Computed values

When trigonal Rh7Co2 (space group P-31m) is calculated with GGA-PBEsol (remark: not the ground state), the bulk modulus B0 is 268 GPa.

When a Ga substitutional on Si (Ga_Si) (9-fold site) in orthorhombic La5Si3O (space group Fmmm) (1 in every 12 substituted) is calculated with MS0, the density of states within about 0.4 eV of the Fermi energy is 0.771 states/eV per atom.